{"formula": "Mo-substitutional Ni in freestanding ML 2H-MoS2", "xc": "r2SCAN+rVV10", "remark": "a lower bound, as the guest's own compounds aren't counted; not checked against measurements", "defect formation energy in the neutral charge state, Mo-rich limit, bulk fcc Ni as the Ni reservoir [eV]": 4.65, "defect formation energy in the neutral charge state, S-rich limit, bulk fcc Ni as the Ni reservoir [eV]": 1.88}
{"formula": "S-substitutional Mn in freestanding ML 2H-WS2", "xc": "r2SCAN+rVV10", "remark": "a lower bound, as the guest's own compounds aren't counted; not checked against measurements", "formation energy of the neutral defect (W-rich, Mn from α-Mn) [eV]": 1.94, "formation energy of the neutral defect (S-rich, Mn from α-Mn) [eV]": 3.22}
{"formula": "Mo-substitutional Cu in freestanding ML 2H-MoTe2", "xc": "HSE06 hybrid DFT", "remark": "not checked against measurements", "neutral formation energy relative to fcc Cu and bcc Mo [eV]": 3.49}
{"formula": "substitutional Co on the W site next to Se vacancy in freestanding 2H-WSe2 monolayer", "xc": "r2SCAN+rVV10", "remark": "a lower bound, as the guest's own compounds aren't counted; not checked against measurements", "neutral-state formation energy at W-rich chemical potentials, with hexagonal close-packed cobalt as the Co source [eV]": 3.75, "neutral-state formation energy at Se-rich chemical potentials, with hexagonal close-packed cobalt as the Co source [eV]": 2.94}